intermetallic Y$_2$MnNi$_3$ in P$\bar{3}$m1 / r²SCAN / largest atomic moment: 3.42 μB / magnetisation: 0.00 T / size of the spin polarisation at Fermi level: 0.00 % / lead of parallel spins over the best other order: -124 meV per magnetic atom
AgGaSiO5 in P1 / r²SCAN (remark: the magnetic order is undecided) / largest atomic moment: 0.58 μB / magnetisation: 0.03 T / lead of parallel spins over the best other order: -2 meV per magnetic atom
Cu3SiO5 in Cmc21 / r²SCAN / largest atomic moment: 0.62 μB / magnetisation: 0.00 T / lead of parallel spins over the best other order: -48 meV per magnetic atom
MnGeSi$_2$N$_5$ in C2/m / r²SCAN / largest atomic moment: 3.08 μB / magnetisation: 0.00 T / lead of parallel spins over the best other order: -231 meV per magnetic atom
manganese molybdenum nitride Mn$_3$MoN$_4$ in I$\bar{4}$3m / r²SCAN / largest atomic moment: 3.42 μB / magnetisation: 0.00 T / size of the spin polarisation at Fermi level: 0.00 % / lead of parallel spins over the best other order: -98 meV per magnetic atom
intermetallic Nb$_2$V$_{10}$Au$_3$Hg in Pmmm / GGA-PBEsol (remark: the magnetic order is undecided) / largest atomic moment: 0.24 μB / magnetisation: 0.13 T / size of the spin polarisation at Fermi level: 2 % / lead of parallel spins over the best other order: 1 meV per magnetic atom
Ru2VO6 in Pc / r²SCAN+U / largest atomic moment: 0.72 μB / magnetisation: 0.00 T
CoBrF in Pmn2$_1$ / r²SCAN+rVV10 / largest atomic moment: 2.50 μB / magnetisation: 0.00 T / lead of parallel spins over the best other order: -13 meV per magnetic atom